Computed values

[hybrid DFT (HSE06)] ScAgS2 (P3m1) (remark: without LO-TO splitting): highest zone-center phonon = 358 cm-1